AgZnGaTe₃ (silver zinc gallium telluride) (C222₁, no. 20), (010) surface by r2SCAN+rVV10 -> surface energy 0.50 J/m2
Sr5Ge2N6 (C2/c), (11-2) surface by DFT-r2SCAN -> surface energy 0.82 J/m2
BaSnI₄ (barium tin iodide) (P2/c, no. 13), (101̄) surface by DFT-r2SCAN -> surface energy 0.16 J/m2
Ni21Ge2B6 (Fm-3m), (100) surface by DFT-r2SCAN -> surface energy 2.28 J/m2
SrSn₃Se₄ (strontium tin selenide) (R3m, no. 160), (213̄1) surface by DFT-r2SCAN -> surface energy 0.24 J/m2
Na₂Ga₇Ge (sodium gallium germanide) (P4̄m2, no. 115), (100) surface by DFT-r2SCAN -> surface energy 0.60 J/m2
vanadium aluminum carbide MAX phase (P6₃/mmc, no. 194), (101̄1) surface by DFT-r2SCAN -> surface energy 2.53 J/m2
ordered CdSe₀.₅S₀.₅ (P3m1, no. 156), (101̄0) surface by r2SCAN+rVV10 -> surface energy 0.47 J/m2